Calculated properties

OFR2 run on CaSr3Ni in Fmm2 finished: DOS within ~0.4 eV of EF = 0.718 states/eV per atom
DFT-HSE06 run on ordered Si3.5Ge1.5C2 in P1, neutral Li in an interstitial position (Li_i), 28 atoms per supercell finished: DOS within ~0.4 eV of EF = 0.099 states/eV per atom
DFT-r2SCAN run on MnAl in Pm-3m, Mo substituting for Mn, 1 in 16 finished: DOS within ~0.4 eV of EF = 0.517 states/eV per atom, spin polarization near the Fermi level = -41.85 %, net spin magnetization integrated over the cell = 50.37 μ_B, max. atomic spin moment ms = 3.478 μ_B
optB88-vdW run on NbMoS2Se2 in P-1, neutral Se-on-S antisite (SeS) (next to 2 Mo and 1 Nb), 24 atoms per supercell finished: DOS within ~0.4 eV of EF = 0.550 states/eV per atom